Calculations on an ordered monolayer of the thiol C11H24S (R-SH → RS* + ½ H2, R = undecyl) on clean cobalt (0001) surface (areal density 3.81 nm⁻², 1-molecule supercell) with rev-vdW-DF2 (remark: this kind of calculation missed its lab check) yield a molecular layer thickness, taken as the vertical distance from the uncoated surface's top atom to the layer's top atom, H not counted of 11.6 angstrom.

With rev-vdW-DF2, we obtain for the reaction CH2CCH* → CHCCH* + H* on Si-terminated IrSi(011) (axes b < a < c) (remark: this method missed its lab check) an ETS − EIS, with the adsorbed reactant as initial state of 1.21 eV.

With ωB97M-V//ωB97X-D3(BJ), we obtain for the gas-phase dissociative ionization e⁻ + EtCOOH → CH2C(O)OH + CH3⁺ + 2 e⁻ (parent molecule: propionic acid) a thermodynamic threshold (T = 0 K) of 13.43 eV.

With r2SCAN+rVV10, we obtain for the removal of one surface atom as MoF4(g) on bare Mo(110) following fluorine adsorption, 10.7 × 10¹⁴ cm⁻² F added (cell area 0.84 nm²) (remark: not checked against measurements; an upper bound) an energy of removal at the most favourable site found, using surface ligands where any are needed of 6.54 eV.

With HSE06-D3//r2SCAN+rVV10, we obtain for N2O adsorbed on the clean β-Ga2O3(010) surface (non-dissociative adsorption, θ = 0.73 nm⁻²) (remark: the surface is metastable, as it has a lower form) a binding energy to the surface (negative if bound) of -0.60 eV.

With DFT-HSE06, we obtain for sulfur incorporated on the oxygen sublattice (S_O) in baddeleyite-type HfO2 (charge +1, spin 1/2, on the O site with 3 Hf at a mean 2.08 Å, about C1 symmetry, nucleus: O with 3 Hf at 2.06 to 2.23 Å and 1 S at 2.35 Å, 2.35 Å from the atom with the most spin) (remark: this charge is never the stable one) a ¹⁷O A_iso of -52.7 MHz, an electron–nuclear dipolar coupling constant T for ¹⁷O (A∥ = A_iso + 2T) of -45.4 MHz, a nuclear quadrupole coupling constant of ¹⁷O of -3.09 MHz, an asymmetry parameter η of 0.31, a spin density integrated over the atom's Voronoi cell of 0.269 electrons and a site-projected net spin of s character (PAW sphere) of 0.008 electrons.

With LAK on r2SCAN geometries, we obtain for an O atom (bonded to 2 In and 2 Zn at 1.97 to 2.17 Å) in amorphous InGaZnO4 (cooled at 3 K/ps) (defect-free, quenched sample 7) (remark: such values missed their lab check; a learned potential made the glass) a NQCC C_Q for ¹⁷O of 1.65 MHz.

Calculations on MoO2Cl2 adsorbed on a full inhibitor layer of 2,2,6,6-tetramethyl-3,5-heptanedione (enol) (bound by Hthd + NH2* → C11H19O2* + NH3; 1.7 per nm²) on a-Si3N4 slab terminated by NH2 (4.3 nm⁻²) and NH (4.3 nm⁻²) (1.16 nm² supercell, gas pressure 10 Pa) with transition-state theory on HSE06-D3(BJ)//r2SCAN+rVV10 (remark: not checked against measurements; one patch of a glass that a learned potential made; the slab has a lower form; with estimated vibrations) yield a lg θeq for molecular adsorption at 400 °C, with no reactions considered of -9.9.

Calculations on an O atom (bonded to 2 In and 2 Zn; 3.52 Å from the defect) at an O vacancy (charge +2; the missing O was bonded to 2 In and 1 Zn; nearest metals In at 2.6 Å, In at 2.6 Å, Zn at 2.9 Å, Ga at 3.1 Å and In at 3.5 Å) in amorphous In-Ga-Zn oxide (In:Ga:Zn = 3:1:1) with DFT-r2SCAN (remark: not checked against measurements; a learned potential made the glass; includes a lasting rearrangement of the glass; without the cell's charged background, about 0.2 eV higher per unit of positive charge; with the core hole its sign may differ) yield an O 1s BE shift (initial state only) vs. mean O BE of the defect-free film of 0.12 eV and an initial-state O 1s core-level binding energy shift relative to the same atom in the defect-free structure of 0.10 eV.

Calculations on an iron interstitial defect (Fe_i) in α-quartz SiO2 (space group P3_221, trigonal) (charge +1, spin 3/2, about C2 symmetry, nucleus: Si with 4 O at 1.60 to 1.65 Å, 2.94 Å from the atom with the most spin, mean of 2 alike) with DFT-HSE06 yield a spin density integrated over the atom's Voronoi cell of -0.003 electrons.

With r2SCAN+SOC + Boltzmann transport with a constant relaxation time, we obtain for Sn3Ba5 (space group I4/mcm, tetragonal) (r2SCAN lattice parameters and atomic positions) (remark: the same calculation in r2SCAN missed its lab check on Hall coefficients for a constant mean free path; its Fermi surface is small, so slight doping could change this greatly; so anisotropic that a polycrystal's value can lie far from the mean) a normal Hall coefficient at 295 K (low field along a, negative for n-type conduction) of -114 ×10⁻¹⁰ m³/C, a low-field ordinary Hall coefficient RH at 295 K for B ∥ c of 192 ×10⁻¹⁰ m³/C and a directionally averaged low-field Hall coefficient R0 at T = 295 K of -11.8 ×10⁻¹⁰ m³/C.

With r2SCAN+rVV10, we obtain for Ce dopant on the Hf site at the 180° (100) domain wall in orthorhombic Pca2_1 Hf0.5Zr0.5O2 (with the tetragonal pattern reversed and the polar layers in register, cations ordered in planes that alternate along c, charge 0, defect at (0, 0, 0) of the non-polar parent's cell, one defect per 51 Å² of wall) a distance from Ce to its nearest bonded neighbour at the lowest-energy domain-wall site of 2.12 angstrom, a Bader charge of Ce at its most stable site at the domain wall of 2.40 e, a minimum bond length at Ce in the domain where the defect is lowest in energy of 2.12 angstrom and an AIM charge of Ce (Bader partitioning) in the domain of lowest energy of 2.41 e.

With LAK + Landauer transport, we obtain for the Σ3 (111) symmetric tilt grain boundary about the [1-10] axis in CsCl-type RuAl, with Cu substituting for Ru (1.62 solute atoms/nm²) (remark: the same calculation in r2SCAN missed its lab check on pure metals' clean boundaries; the solute hardly binds there; the solute's site lies off the boundary plane; the functionals differ widely on the added resistance; may not be converged) an increase in resistance-area product over the clean boundary of 0.36 fΩ m², an area-normalized resistance of 1.88 fΩ m², a mean electron reflectance of 72.3 % and an area-normalized Landauer conductance of 0.3837 ×10¹⁵ S/m².

With DFT-HSE06, we obtain for an argon interstitial defect (Ar_i) in hexagonal BN (remark: a lower state may be missing; this method missed its lab check) an only stable charge state q of 0.00 e.

Calculations on the vacancy-mediated jump of one Ni solute atom into an adjacent vacant Ag site in Ag (space group Fm-3m, cubic) (d = 2.9 Å, Δ(x, y, z) = (0, 0.5, 0.5) in fractional coordinates) with DFT-r2SCAN (remark: not checked against measurements; not relaxed in its magnetic state) yield a migration energy Em of 0.67 eV.

With harmonic transition-state theory on RPBE//rev-vdW-DF2, we obtain for the reaction Ti(CH3)2Cp2* + H* → Ti(CH3)Cp2* + CH4* on Al-terminated Al3Ti(110) a log10 of the site-normalized forward rate constant in s⁻¹ at unit coverages, 200 °C of 0.6, a log10 of the site-normalized forward rate constant in s⁻¹ at unit coverages, 300 °C of 2.9, a log10 of the site-normalized forward rate constant in s⁻¹ at unit coverages, 400 °C of 4.5 and a log10(k_rev/s⁻¹) at 300 °C, per site at unit coverages of -4.5.

Calculations on scandium incorporated on the silicon sublattice (Sc_Si) in 4H-SiC (Wyckoff 2a site, 4-fold coordinated by C, mean neighbour distance 1.88 Å) with DD-RSH-CAM (remark: a lower state may be missing; this method missed its lab check on levels) yield a photoluminescence linewidth at 300 K for recombination of a conduction-band electron with the defect in charge state 0 of 0.47 eV.

With r2SCAN ΔSCF on r2SCAN+rVV10 geometries, we obtain for a Cl atom (bonded to Nb) of intact adsorbed NbCl5 on bare Rh(111) surface (surface coverage 1.01 nm⁻²) (remark: its lab check passed, but had no case like this; at best metastable, as a reacted form is lower; a charge-transfer final state, so the main line may lie higher) a Cl 2p3/2 BE (vs. EF, one-point calibration to experiment) of 197.47 eV.

With DFT-r2SCAN, we obtain for polar o-ZrO2 with 6.25% of the cations replaced by Sc and 1.56% of the O sites left vacant as compensation (single-domain (001) epitaxial film at -2% in-plane biaxial strain, single Zr30Sc2O63 SQS, 1 ∥ long axis, 3 ∥ polarization defined relative to the fluorite phase) (remark: not checked against measurements) an elastic stiffness constant C11 of 415 GPa, an elastic stiffness constant C22 of 389 GPa, an elastic stiffness constant C33 of 411 GPa, an elastic stiffness constant C23 of 148 GPa, an elastic stiffness constant C13 of 130 GPa and an elastic stiffness constant C12 of 188 GPa.

Calculations on the reaction Ru(Me-amd)(CO)2* → Ru(CO)2* + Me-amd* on Ru(0001) (Me-amd: N,N'-dimethylacetamidinate) with rev-vdW-DF2 (remark: this method puts whole depositions too far uphill) yield an energy change of the surface reaction, each species adsorbed on its own of 0.10 eV.

With rev-vdW-DF2, we obtain for Si2Cl6 adsorbed on the Si-terminated (10-11) surface of hexagonal MoSi2 a d(Cl–Si) in the adsorbate of 2.05 angstrom and a d_Si–Si of the adsorbed species of 2.35 angstrom.

With DFT-PBEsol, we obtain for Cl substituted for Cu at the (211) twin boundary of θ-phase CuAl2 (1 solute atom per 0.74 nm²) (remark: not checked against measurements; the solute relaxes over 1 Å off that site) a segregation energy at the most stable site, relative to a substitutional site in bulk CuAl2 (negative = favorable segregation) of -0.74 eV.

Calculations on one bismuth atom on free-standing monolayer 1H-WS2 with one tungsten vacancy with r2SCAN+rVV10 (remark: not checked against measurements; leaving the opening costs more) yield an out-of-plane migration barrier through the layer, starting at the deepest site of 2.14 eV.

With scalar-relativistic PBE0, we obtain for an isolated pair of neutral Au and Hg atoms (lowest electronic state found, relative to the separate atoms) (remark: not checked against measurements) a V(r = 1.6 Å) of 29.22 eV, a V(r = 1.8 Å) of 11.52 eV, a V(r = 2 Å) of 3.948 eV, a V(r = 2.2 Å) of 0.871 eV, a V(r = 2.4 Å) of -0.245 eV and a V(r = 2.6 Å) of -0.542 eV.